Within PET-MAD-S 1.6 (machine-learned potential), the (110) face of CuHfSc (I4mm) (6.7 Å film) is found to have a specific surface energy of 1.60 J/m².
The (10-11) face of Ta<sub>2</sub>C (ditantalum carbide) (P-31m) (10.1 Å film) was studied in vdW-DF3-opt1 (remark: doubtful: it includes the strain energy of another functional's geometry), where its specific surface energy equals 3.32 J/m².
The (10-11) surface of Fe3Ga2 (R-3m) (13.5 Å film) was studied in BLYP (remark: doubtful: it includes the strain energy of another functional's geometry), where its specific surface energy equals 0.95 J/m².
The (110) surface of Zr4TiZn (P4/mmm) (6.5 Å film) was studied in MACE-MPA-0 (machine-learned potential), where its specific surface energy equals 1.44 J/m².
Within MACE-MPA-0 (machine-learned potential), the (11-20) face of AuNb<sub>4</sub>SiC<sub>2</sub> (P-6m2) (4.8 Å film) is found to have a specific surface energy of 2.12 J/m².
The (100) face of Cu<sub>3</sub>SrGe<sub>2</sub> (C2/m) (7.1 Å film) was studied in r²SCAN, where its specific surface energy equals 1.06 J/m².
Within r²SCAN, the (001) face of PdTiP (Pnma) (7.3 Å film) (remark: doubtful: it includes the strain energy of another functional's geometry) is found to have a specific surface energy of 1.70 J/m².
The (100) face of AlIr<sub>2</sub>TiY (I-4m2) (8.0 Å film) was studied in optB86b-vdW (remark: doubtful: it includes the strain energy of another functional's geometry), where its specific surface energy equals 1.89 J/m².
Within r²SCAN, the (110) face of monoclinic fergusonite lutetium orthoniobate (4.7 Å film) is found to have a specific surface energy of 1.17 J/m².
Within DFT-LDA, the (100) surface of AgHg2BSe4 (I-4) (8.6 Å film) (remark: doubtful: it includes the strain energy of another functional's geometry) is found to have a specific surface energy of 0.48 J/m².
Within SOGGA, the (11-20) face of Cu<sub>3</sub>NiCo (R3m) (7.4 Å film) (remark: doubtful: it includes the strain energy of another functional's geometry) is found to have a specific surface energy of 2.41 J/m².
Within DFT-LDA, the (11-20) face of ordered Sc<sub>2</sub>Ga<sub>0.5</sub>Al<sub>0.5</sub>N (P-6m2) (8.0 Å film) (remark: doubtful: it includes the strain energy of another functional's geometry) is found to have a specific surface energy of 1.67 J/m².
Within GGA-PBEsol, the (010) surface of Cs3NaTe4 (Immm) (16.1 Å film) is found to have a specific surface energy of 0.30 J/m².
Within r²SCAN, the (001) face of V<sub>2</sub>Ti<sub>2</sub>HfN<sub>5</sub> (I4/mmm) (10.6 Å film) is found to have a specific surface energy of 1.29 J/m².
Within r²SCAN, the (100) face of Bi<sub>2</sub>Se<sub>2</sub>Te (Immm) (10.6 Å film) is found to have a specific surface energy of 0.42 J/m².
The (100) face of ordered W<sub>0.8</sub>Mo<sub>0.2</sub> (I4/m) (7.0 Å film) was studied in HSE (remark: doubtful: it includes the strain energy of another functional's geometry), where its specific surface energy equals 4.17 J/m².